First-principles data

We ran RPBE against the same mixture relaxed again on In1 Sc1 Te2 [No. 166] (compare: mixture) and found that its RPBE reaction energy for formation from the competing phases is -7 meV per atom. We ran r²SCAN on Cu1 K1 S1 Se3 Ti1 Zn1 [No. 40] and found that its calculated bandgap is 1.64 eV. We ran r²SCAN on L12 scandium trialuminide and found that its volume per atom is 17.1 Å³ per atom. We ran HSE on Li2 Mg1 Se1 Si1 Te3 [No. 7] and found that its calculated direct band gap is 2.81 eV and its calculated Eg^SOC is 2.54 eV. When a (013)-oriented surface of Bi1 O6 Sc1 Sn1 [No. 30] is calculated with band alignment in G0W0 (on r2SCAN's bands), the ionization energy (G0W0) is 8.57 eV and the one-shot GW electron affinity at the most stable facet is 5.79 eV. We ran r²SCAN on a (10-10)-oriented surface of In1 Sc2 Se1 [No. 194] and found that its work function Φ is 3.29 eV. We ran r²SCAN on In3 Mg2 N4 Na2 Zr8 [No. 156] and found that its density is 5.54 g/cm3, its energy relative to the most stable decomposition products is 38 meV per atom, its cohesive energy per atom is 5.04 eV per atom and its electronic DOS g(EF) is 0.43 per eV per atom. We ran r2SCAN+rVV10 on the (001) surface of La4YON4 [C2/m] and found that its work function Φ is 2.63 eV. We ran r2SCAN+rVV10 on the (0001) surface of (CO2)(TeF6) [R-3] and found that its surface energy is 0.12 J m⁻². When Ga1 Ni7 O12 [No. 146] is calculated with r²SCAN (remark: the magnetic order is undecided), the maximum on-site magnetic moment is 1.50 Bohr magnetons, the spontaneous magnetization is 0.06 T, the absolute spin polarisation at the Fermi level is 100 % and the energy by which FM order is favored over the best competing order is -6 meV per magnetic atom. We ran r²SCAN on a (021)-oriented surface of Na1 S3 Si1 Sr3 [No. 50] and found that its surface energy is 0.49 J m⁻². When Ca1 I6 K4 [No. 167] is calculated with r²SCAN, the density is 3.35 g/cm3, the energy relative to the most stable decomposition products is 13 meV per atom and the cohesive energy per atom is 2.92 eV per atom. We ran r²SCAN on Ag1 Rb1 S2 Se1 Zr1 [No. 63] and found that its volume per atom is 25.4 Å³ per atom. When the point defect V_N^{0} in B1 Mg2 N3 Zn1 [No. 194] (nitrogen-rich environment) is calculated with r²SCAN, the ΔEf is 3.26 eV. When Cs3Nb9Sb7 [P-6m2] (no spin) is calculated with r2SCAN+rVV10, the volume per atom is 27.7 Å³ per atom. When Al1 Li7 Nb2 O10 [No. 1] is calculated with HSE, the calculated bandgap is 5.01 eV. We ran r2SCAN+U on Li3 Mo1 O4 [No. 121] and found that its net spin moment is 0.00 μB per atom. We ran r2SCAN+U+rVV10 on Cu1 Mg1 O2 [No. 67] and found that its volume per atom is 9.4 Å³ per atom. When Ga1 Ni2 Si3 [No. 224] is calculated with revTPSS, the enthalpy of formation is -0.42 eV per atom. When Ba1 Ga4 O7 [No. 163] is calculated with HSE, the calculated bandgap is 4.91 eV. We ran the study of a defect (r2SCAN, against HSE06's band edges) on the point defect Li_i in NdAlO3 (neodymium aluminum oxide) [No. 140] and found that its ΔEf of the defect at midgap under optimal growth conditions for its formation is 1.28 eV and its mid-gap formation enthalpy ΔHf of the Li interstitial (Δμ_Li = 0 relative to the element) is 1.02 eV. When a (201)-oriented surface of B1 C1 La2 [No. 12] is calculated with r²SCAN, the surface energy is 0.91 J m⁻². We ran r2SCAN+U+rVV10 on F15 Li1 Ti1 V2 [No. 161] and found that its exfoliation energy per unit area is 15.1 meV/Å². We ran band alignment in G0W0 (on r2SCAN's bands) on a (001)-oriented surface of SrSiO3 (strontium metasilicate) [No. 19] and found that its G0W0 ionization potential of the most stable surface is 7.96 eV and its one-shot GW electron affinity at the most stable facet is 0.00 eV.